crystal & symmetry & method & result \\
\hline
C$_{14}$H$_{9}$O$_{10}$S$_{2}$Yb & P$\bar{1}$ & r2SCAN+rVV10 & volume 10.4 Å³/atom \\
NaPuO(AsO$_{4}$) & C2/c & DFT (r2SCAN) & energy above hull 42 meV/atom; cohesive energy 5.01 eV/atom; density 5.74 g/cm³; formation energy with spin-orbit coupling -2.351 eV/atom \\
Sr$_{4}$Ni & Cmce & r2SCAN+rVV10 & interband ε2 (3 eV) 2.9; interband ε2 (5 eV) 1.2 \\
LiTl2Pu3O12 & C2/m & r2SCAN+U & field gradient Vzz (Li) 0.031 ×10²¹ V/m²; field gradient's asymmetry (Li) 0.11; quadrupole coupling size (Li) 0.030 MHz; highest NQR line (Li) 0.015 MHz; field gradient Vzz (Tl) 6.95 ×10²¹ V/m²; field gradient's asymmetry (Tl) 0.18 \\